{"formula": "MgCd₃Zn₂S₆", "sg": "P3m1, trigonal", "case": "V_S⁰ defect (site 1 of 6), 36-atom cell, from the pure elements", "xc": "DFT (LDA)", "remark": "doubtful: it includes the strain energy of another functional's geometry", "formation energy [eV]": 3.96}
{"formula": "MoSiC₂", "sg": "P6₃mc, hexagonal", "case": "V_C⁰ defect (next to 3 Mo and 1 Si), 32-atom cell, from the pure elements", "xc": "DFT-PBEsol", "formation energy [eV]": 0.39}
{"formula": "BaHg", "sg": "Pm3̄m, cubic", "case": "V_Hg⁰ defect, 32-atom cell, Hg-rich", "xc": "DFT (r2SCAN)", "formation energy [eV]": 1.29}
{"formula": "Rh₃Si₂", "sg": "P3̄m1, trigonal", "case": "Oᵢ⁰ defect, 30-atom cell, Si-rich", "xc": "MACE-MPA-0 (machine-learned potential)", "formation energy [eV]": 1.30}
{"formula": "thallium gallium diselenide", "sg": "P6̄m2, hexagonal", "case": "Tl_Ga⁰ defect, 32-atom cell, from the pure elements", "xc": "DFT (LDA)", "remark": "doubtful: it includes the strain energy of another functional's geometry", "formation energy [eV]": 0.56}
{"formula": "Al₈P₃As₅", "sg": "Cm, monoclinic", "case": "As_Al⁰ defect (site 1 of 8), 32-atom cell, from the pure elements", "xc": "PBE+D4", "remark": "doubtful: it includes the strain energy of another functional's geometry", "formation energy [eV]": 2.24}
{"formula": "Cd₄Se₃S", "sg": "Pm3̄m, cubic", "case": "Se_S⁰ defect, 32-atom cell, from the pure elements", "xc": "DFT-PBE", "formation energy [eV]": -0.02}
{"formula": "fluorite-type LuH2", "sg": "Fm-3m", "case": "neutral H vacancy, 24-atom cell, Lu-rich", "xc": "r²SCAN+rVV10", "remark": "doubtful: it includes the strain energy of another functional's geometry", "formation energy [eV]": 0.29}
{"formula": "Ge₃SiO₈", "sg": "Immm, orthorhombic", "case": "V_O⁰ defect (site 1 of 3), 36-atom cell, from the pure elements", "xc": "DFT-PBE", "formation energy [eV]": 4.34}
{"formula": "niobium digermanide", "sg": "P3₂12, trigonal", "case": "Ge_Nb⁰ defect, 27-atom cell, Ge-rich", "xc": "PET-MAD-S 1.6 (machine-learned potential)", "formation energy [eV]": 2.91}
{"formula": "chromium silicon telluride", "case": "Cr_Si⁰ defect in a sheet, 30-atom cell, from the pure elements", "xc": "DFT-PBE", "formation energy [eV]": 1.17}
{"formula": "InGaAs₂", "sg": "P1, triclinic", "case": "In_Ga⁰ defect (site 1 of 3), 24-atom cell, from the pure elements", "xc": "PET-OMat-S (machine-learned potential)", "formation energy [eV]": 0.28}
{"formula": "Hf4Ti2SiGeO16", "sg": "P-4m2", "case": "neutral Ti-on-Hf antisite (site 1 of 3), 24-atom cell, from the pure elements", "xc": "PW91", "remark": "doubtful: it includes the strain energy of another functional's geometry", "formation energy [eV]": 2.55}
{"formula": "Al6Sb5As", "sg": "Pm", "case": "neutral As-on-Al antisite (site 2 of 6), 24-atom cell, from the pure elements", "xc": "DFT-PBEsol", "formation energy [eV]": 1.32}
{"formula": "Sn₃Si₃N₈", "sg": "P6̄, hexagonal", "case": "V_N⁰ defect (next to 3 Sn), 28-atom cell, from the pure elements", "xc": "DFT-PBEsol", "remark": "doubtful: the cell's symmetry or starting geometry may have kept it from a lower structure", "formation energy [eV]": 1.37}
{"formula": "GaAl₃N₄", "sg": "P4̄2m, tetragonal", "case": "V_Al⁰ defect (site 1 of 2), under -3% of biaxial strain in the (001) plane, 32-atom cell, from the pure elements", "xc": "SevenNet-l3i5 (machine-learned potential)", "formation energy [eV]": 9.28}
{"formula": "spinel MnRh₂O₄", "case": "V_Rh⁰ defect, 28-atom cell, from the pure elements", "xc": "DFT-PBE", "remark": "doubtful: it includes the strain energy of another functional's geometry", "formation energy [eV]": 0.08}
{"formula": "Ru₂CoNiAl₄", "sg": "R3̄m, rhombohedral", "case": "Co_Ru⁰ defect, 32-atom cell, from the pure elements", "xc": "SCAN", "remark": "doubtful: it includes the strain energy of another functional's geometry", "formation energy [eV]": 0.88}
{"formula": "In₂Ga₂Se₃Te", "sg": "P3m1, trigonal", "case": "V_Se⁰ defect (site 1 of 3), 32-atom cell, from the pure elements", "xc": "PBE+D3(BJ)", "formation energy [eV]": 2.29}
{"formula": "Na₆GeSe", "sg": "P6̄m2, hexagonal", "case": "V_Na⁰ defect (11-fold site), 24-atom cell, from the pure elements", "xc": "DFT-PBE", "formation energy [eV]": 0.00}
{"formula": "CoCl2", "case": "neutral Cl vacancy in a sheet, 36-atom cell, Cl-rich", "xc": "PET-OMat-S (machine-learned potential)", "formation energy [eV]": 1.74}
{"formula": "TiTaCN", "sg": "R3m, rhombohedral", "case": "Cᵢ⁰ defect, 28-atom cell, from the pure elements", "xc": "DFT (r2SCAN)", "formation energy [eV]": 5.23}
{"formula": "alpha-cuprous aluminum tetrachloride", "case": "Cuᵢ⁰ defect, 24-atom cell, from the pure elements", "xc": "DFT-PBEsol", "formation energy [eV]": 2.69}
{"formula": "TaWSSe₃", "sg": "P3m1, trigonal", "case": "V_Ta⁰ defect, 24-atom cell, from the pure elements", "xc": "PET-OMat-S (machine-learned potential)", "remark": "doubtful: it includes the strain energy of another functional's geometry", "formation energy [eV]": 4.50}